Computed values

crystal; symmetry; system; theory; remark; result
gaseous dmap; -; name: 1-dimethylamino-2-propoxyl radical; binary-encounter-Bethe (BEB) theory on G0W0 levels//ωB97X-D3(BJ); not checked against measurements; electron energy at the peak of the ionisation cross section 77 eV
reaction SiH2Cl2* → SiH2Cl* + Cl* on Si-terminated IrSi(011) (axes b < a < c) precovered with 4.4 PF3 per nm²; -; periodic surface cell of 1.57 square nanometres; r2SCAN+rVV10//rev-vdW-DF2; the same calculation in rev-vdW-DF2 missed its lab check on clean surfaces' barriers; "barrier height from the adsorbed reactant to the transition state 0.68 eV; reverse activation barrier from the separately adsorbed products 1.69 eV; apparent activation energy relative to the gas-phase reactant 0.31 eV"
ZrSiO4; I41/amd; P on Si's site next to P on Si's site, charge +1, spin 1/2, about Cs symmetry, nucleus: Zr with 8 O at 2.18 to 2.37 Å, with the most spin; PBEsol on HSE06 geometries; "hardly checked against measurements for such a metal; this charge is never the stable one; much of the isotropic part may be the PAW potential's error; the isotropic part is numerically unsure by about 3 MHz; the orbital term is left out, and may be large; the isotropic part lacks core polarization"; isotropic ⁹¹Zr HFCC 91.2 MHz
interstitial C at the coincidence heterointerface joining Al-terminated θ-phase CuAl2(001) to N-terminated WC-structured TaN(0001); -; 1 solute per 1.08 nm², 3:15 surface unit cell match, twist angle 15°, TaN strain 0.1% and -3.7%; RPBE; "not checked against measurements; an idealized interface, with no sites tried inside the TaN"; minimum segregation energy over all sites, referenced to an interstitial site in bulk CuAl2 (negative = attractive) -0.48 eV
InGaZnO4; P2/m; (F_{i} + Hf_{In}) complex, cation-ordered model, 6-fold O-coordinated In site, mean neighbour distance 2.19 Å, spin moment 1 μB at charge +1 and 0 μB at charge 0, higher-energy local minimum at charge 0; HSE06 + one-dimensional multiphonon theory; "other routes probably dominate; such values missed their lab check badly, and real capture can be far faster"; "direct non-radiative multiphonon capture cross-section for holes at 150 K, defect initially in charge state 0 4.9e-17 cm²; direct non-radiative multiphonon capture cross-section for holes at 450 K, defect initially in charge state 0 2.1e-17 cm²; hole capture coefficient Cp at 300 K by direct multiphonon capture, initial charge state 0 2.4e-10 cm³/s; activation energy of the hole capture cross section near 300 K for charge state 0 -0.02 eV"
O vacancy with added NH near the interface of Al2O3 on cation-terminated In0.5Ga0.5As(001); -; distance into In0.5Ga0.5As from interface 1: 0.1 Å (upper cation-terminated (001) face of In0.5Ga0.5As, Al2O3 overlayer); HSE06; "one site in one model; includes a wider rearrangement of the stack; not checked against measurements"; "free-radical NH binding energy (positive for binding), total charge 0 unchanged 4.14 eV; Eb(NH) relative to the isolated NH radical, Eb > 0 if bound, EF = EV of In0.5Ga0.5As 4.14 eV; NH binding energy vs. the free radical, positive when bound, EF at In0.5Ga0.5As mid-gap 4.14 eV; Eb (positive = bound) vs. free NH radical, EF = E_CBM of In0.5Ga0.5As 4.14 eV"
amorphous In-Ga oxide (In:Ga = 1:2); -; "O atom (neighbours Ga at 1.87 Å (which has 5 O), In at 2.15 Å (6 O), Ga at 2.17 Å (5 O), In at 2.23 Å (5 O); 2.48 Å from the defect) at interstitial H (charge -1; as H on metal; nearest metals In at 1.8 Å, In at 2.0 Å, Ga at 2.7 Å, Ga at 2.9 Å and Ga at 3.0 Å)"; LAK on r2SCAN geometries; "such values missed their lab check; a learned potential made the glass; usually not the lowest form at this charge"; "electric quadrupole coupling constant C_Q of the O-17 nucleus -2.38 MHz; EFG asymmetry parameter η 0.44"
wurtzite CdS (P63mc) with Cl on 2.78% of the S sites (5.5×10²⁰ cm⁻³); -; periodic array of neutral dopants, at the undoped r2SCAN+rVV10 lattice, no spin-orbit coupling; LAK on r2SCAN geometries; not checked against measurements; "doped-to-undoped band velocity ratio at the Fermi surface, corrected for supercell band folding 0.99; Bloch spectral weight of the unfolded band at the Fermi level EF 97 %; chlorine admixture in the band at the Fermi energy 1.6 %; wavefunction weight of the undoped band on the replaced atom at kF 1.4 %"
amorphous Si2N2O network; -; reaction Si-N + HCl → Si-Cl + H-N of one molecule with one Si-N bond, lowest-lying among such bonds considered; rev-vdW-DF2 on r2SCAN+rVV10 geometries; "barely checked against measurements; a learned potential made the glass; probably about 0.2 eV too low, to judge by coupled cluster on molecules; the molecule may have easier ways to react; the attacked bond doesn't fully break"; transition-state energy relative to the gas-phase molecule and pristine glass 0.43 eV
individual V atom on an uncovered AlN(10-10) substrate; -; -; transition-state theory on PBEsol with r2SCAN+rVV10's prefactor; "the same calculation in r2SCAN+rVV10 missed its lab check on barriers; assumes that the spin changes freely along the path"; "adatom hop rate per path along the second-easiest diffusion direction at 25 °C 4.5e-26 s⁻¹; adatom hop rate per path along the second-easiest diffusion direction at 100 °C 2.6e-18 s⁻¹; adatom hop rate per path along the second-easiest diffusion direction at 250 °C 1.8e-09 s⁻¹; adatom hop rate per path along the second-easiest diffusion direction at 400 °C 0.00014 s⁻¹"
a-HfO2-coated a-InGa3Zn2O8; -; "O atom (bonded to 3 Hf at 2.02 to 2.29 Å; 2.1 Å from the defect's centre; 5.6 Å into the amorphous HfO2 from the other interface) at an O vacancy (charge +2; 5.8 Å into the amorphous HfO2 from the interface) in a stack"; HSE06 ΔSCF; "atoms' shifts narrowly missed their lab check; one small model of the interface"; core-level shift (CLS) of O 1s from its mean binding energy inside the pristine (defect-free) amorphous HfO2 0.49 eV
bare (0001)-oriented cobalt surface; -; intact adsorbed Pt(MeCp)Me3, areal coverage of 1.19 per square nanometer; r2SCAN on r2SCAN+rVV10 geometries; at best metastable, as a reacted form is lower; work function after adsorption 3.72 eV
Nb2N; P-31m; dissolved La, rich limits set by the pure elements or spontaneous vacancies, ignoring other compounds; RPBE on r2SCAN geometries; the same calculation in r2SCAN missed its lab check; "equilibrium activation energy for diffusion by the Nb vacancy mechanism, relative to its most stable site (Nb-rich limit) 5.34 eV; activation energy for Nb-vacancy-mediated diffusion at equilibrium under N-rich conditions, referenced to the most stable site 4.13 eV"
reaction SiF2* → SiF* + F* on Si-terminated ZrSi2(021) (axes c < a < b); -; -; rev-vdW-DF2; "this method missed its lab check; the barrier may be too low, as DFT didn't follow the whole path"; "barrier height from the adsorbed reactant to the transition state 0.60 eV; apparent activation energy relative to the gas-phase reactant -1.49 eV"
free-standing (111) slab of cubic (Fm-3m) HfO2 with 5 cation layers; -; 2 F in place of one O, substitution density 2 per 44 Å² on each surface; PBEsol on r2SCAN+rVV10 geometries; "not checked against measurements; the film left that phase as it relaxed, and what it became depends on the search; the bare film was held to its symmetry"; total-energy change per oxygen atom of the bare film replaced by 2 F, with uptake of HF and release of H2O (exothermic if negative) -2.185 eV
Ru segregant at the N-terminated Ir(111)/TiN(111) coincidence interface; -; 1 solute per 1.02 nm², 16:13 surface unit cell match, twist angle 13.9°, TiN strain 0.8% and 0.8%; GGA-PBEsol; "the same calculation in r2SCAN missed its lab check; an idealized interface, with no sites tried inside the TiN"; effect of solute on work of separation, per solute atom, Rice-Wang (positive = cohesion-enhancing, negative = embrittling), TiN-side fracture surface carrying the solute 1.31 eV
OH⁻-mediated Si–O bond scission in the SiO2 model cluster SiF3-OSi(OH)3 in water; -; 1 explicit waters beyond the reactants, c(etchant) = 1 mol/L, associative; r2SCAN-D4/SMD//B3LYP-D4; "this method missed its lab check; the change with temperature is unreliable; with so few waters the barrier may be far off"; log10 k (Eyring, per bond, k in s⁻¹, 80 °C, 1 M etchant) 0.6
α-quartz SiO2; -; Tc_{Si} defect, charge -1, spin 2, about C2 symmetry, nucleus: Si with 4 O at 1.57 to 1.63 Å, 3.29 Å from the atom with the most spin, mean of 2 alike; HSE06; the isotropic part lacks core polarization; "Si-29 contact hyperfine constant -8.79 MHz; ²⁹Si dipolar hyperfine coupling T (A∥ = a_iso + 2T) -0.74 MHz"
ordered Ga0.5Al0.5Sb; P-4m2; Be_{Al} defect, ordered alloy; DD-RSH-CAM; this method missed its lab check; "max. stable charge state q 0.00 e; lowest stable charge state -1 e"
short-circuited Ru(0001)/ZrO2(111)/Ru(0001) capacitor with a polar Pca2_1 film; -; 6 cation planes thick, hcp Ru strained to fit the film, abrupt single-domain model, polarization counted from cubic fluorite, with 1/2 F added for each outermost cation at its top interface, polarized toward the top interface; RPBE on r2SCAN+rVV10 geometries; "not checked against measurements; the film became distorted at an interface; includes any change in the interface's reconstruction"; energy change from the stoichiometric interface (relative to F2 at 0 K, uncorrected) -3.01 eV per F added
Ni at the Rh(111)/TiN(001) coincidence interface; -; 1 solute per 1.00 nm², 16:11 surface unit cell match, twist angle 4.3°, TiN strain 2.4% and -0.8%; RPBE; "the same calculation in r2SCAN missed its lab check; an idealized interface, with no sites tried inside the TiN"; change in Griffith work of interfacial separation per solute atom (Rice-Wang, negative if embrittling), solute on the rhodium fracture surface 0.08 eV
CH3CH2OH* dissociation to CH3CH2O* + H* on C2H5/Ru(0001) with 4.9 C2H5 species/nm²; -; periodic surface cell of 1.02 square nanometres; harmonic transition-state theory on optB88-vdW//rev-vdW-DF2; "the same calculation in rev-vdW-DF2 missed its lab check on clean surfaces' barriers; the layer has a lower arrangement that the search missed; the layer rearranges into a lower form than its reference; the search may have missed a lower arrangement of the layer; any barrier to entering the layer is left out"; base-10 logarithm of the reaction probability per incident gas molecule at 300 °C, if not blocked by the layer -1.5
amorphous oxide of In and Ga in the atomic ratio 1:5; -; Ga atom (bonded to 4 O at 1.85 to 1.89 Å) (the 2nd highest in coupling of 3 such), quenched structure 7, no defects; r2SCAN with semicore states; "such values missed their lab check; a learned potential made the glass"; nuclear quadrupole coupling constant C_Q of ⁷¹Ga 19.0 MHz
amorphous oxide of Ga and Zn in the atomic ratio 5:1; -; "Ga atom (bonded to 4 O; 3.41 Å from the defect) at an O vacancy holding two H (charge +2; as one H on metal and a hydroxyl; the missing O was bonded to 2 Ga and 1 Zn; nearest metals Ga at 1.8 Å, Ga at 2.1 Å, Zn at 2.5 Å, Ga at 2.9 Å and Ga at 3.1 Å)"; r²SCAN; "not checked against measurements; a learned potential made the glass; without the cell's charged background, about 0.2 eV higher per unit of positive charge; with the core hole its sign may differ"; "initial-state ΔBE(Ga 1s) vs. the Ga mean in the defect-free film -0.24 eV; initial-state contribution to the Ga 1s binding energy shift, referenced to the same atom with no defect present 0.06 eV"